DD-PBE0 run on one excess H2O in molecular or dissociated (2 OH) form in a-InGaZnO4 with its density lowered to 5.53 g/cm³, at a site beside a void where it rests at charge 0 as two hydroxyls, with O bonded to Ga at 1.97 Å, Zn at 2.01 Å, and O bonded to Ga at 1.90 Å, Ga at 1.91 Å, Fermi level at the conduction band minimum, against water vapour (remark: a learned potential made the glass; not checked against measurements, and a related check on crystals missed; without dispersion; one site in one model; includes a lasting rearrangement of the glass) finished: charged-state formation energy (q = 0) = -0.87 eV
HSE06 run on quartz (SiO2) [No. 154], Sb_Si, charge 0, spin 1/2, about C1 symmetry, nucleus: Si with 4 O at 1.61 to 1.62 Å, 3.34 Å from the atom with the most spin (remark: the isotropic part lacks core polarization) finished: isotropic ²⁹Si hyperfine parameter A_iso = -13.9 MHz, ²⁹Si anisotropic HFCC A_aniso (A∥ = A_iso + 2A_aniso) = -0.98 MHz